InBi₂N₃ (Immm, orthorhombic) was studied in GGA-PBEsol, where its electronic density of states near the Fermi level (within about 0.2 eV) equals 0.098 states/eV per atom.
PbGeCTe (R3m, rhombohedral) was studied in LDA (remark: doubtful), where its mean magnitude of the group velocity on the Fermi surface equals 12.30 10⁵ m/s.
Within GGA-PBEsol, 4H-SiC ([0001] axis strained uniaxially by -1.6%) is found to have a strain-induced change in total energy of 4.538 meV atom⁻¹ and a tension-positive uniaxial stress of -8.758 GPa.
Within PBE+U, V₂CoAg₂O₇ (P4̄2₁m, tetragonal) is found to have a net magnetic moment μ of 0.25 μB/atom.